First-principles data

PW6B95-D3(BJ)//ωB97X-D3(BJ) predicts that the gas-phase protolysis MoF5 + CH3OH → Mo(CH3O)F4 + HF (remark: the same calculation in ωB97M-V missed its lab check on transition metals' reaction enthalpies) has a reaction enthalpy at 298 K of -31.5 kJ/mol.
optB86b-vdW on r2SCAN geometries gives an Ag-on-C substitution in Mo2C (Pbcn) (remark: not checked against measurements) a solution energy (against bulk Ag and diamond) of 7.27 eV.
PBE0-D3(BJ)//ωB97X-D3(BJ) predicts that the protonolysis reaction SnCl2(g) + CH3SH(g) → Sn(CH3S)Cl(g) + HCl(g) (remark: the same calculation in ωB97M-V missed its lab check on activation energies; the saddle lies below the separated products) has an activation enthalpy at 298 K (from separated reactants, singlet path) of -4.1 kJ/mol.
r2SCAN+rVV10 gives the reaction S-H* + Ti(NMe2)4 → S-Ti(NMe2)3* + HNMe2 (first ligand exchange) on germanium (100)-(2×1) surface passivated with one SH and one H per dimer, SH groups in a line on one side of the dimer row (surface supercell of 1.28 nm²) a zero-point correction to the adsorption energy before reaction of 0.01 eV and a zero-point correction to the reaction energy (from the separated reactants to the separated products) of 0.10 eV.
DFT-LDA gives perovskite SrHfO3 with 1 Cd for Sr in 8 formula units (stress-free, space group P-4m2, pseudocubic axes a ≤ b ≤ c, single domain at 0 K and fixed strain) (remark: not checked against measurements) a permittivity between fields of ±1 MV/cm (along c) of 51.3, a polarization induced by 1 MV/cm (along c) of 4.46 μC/cm² and an energy density stored at 1 MV/cm (along c) of 2.15 J/cm³.
PBEsol + Kubo-Greenwood predicts that W randomly substituted for Mo in Mo (Im-3m) (6.0 defects per 100 lattice sites, static lattice, directionally averaged) (remark: the extrapolation to zero broadening is over 20% unsure; may be somewhat high, as the method gives the perfect crystal a resistivity too; spin-orbit coupling, which is left out, would probably raise it) has a residual resistivity of 0.37 μΩ cm and a residual resistivity per defect concentration of 0.062 μΩ cm per % of sites.
LAK on r2SCAN geometries gives a Ga atom (bonded to 4 O; 3.89 Å from the defect) at interstitial H (charge -1; as H on metal; nearest metals Zn at 1.7 Å, Zn at 1.8 Å, Zn at 1.9 Å, Zn at 2.6 Å and Zn at 3.3 Å) in a-GaZnO (Ga:Zn = 1:2) (remark: such values missed their lab check; a learned potential made the glass; usually not the lowest form at this charge; the sign means little, as η is near 1) a quadrupole coupling C_Q of ⁷¹Ga of 11.8 MHz.
RPBE predicts that a single Co adatom on Sb-substituted Cu(100) (Sb in 1/4 of the top layer) (remark: not checked against measurements; the adatom is metastable, as it's lower once it enters or rearranges the surface; it may sink or react before it hops; the added element's arrangement is assumed) has a barrier for exchange with a surface atom of 0.112 eV.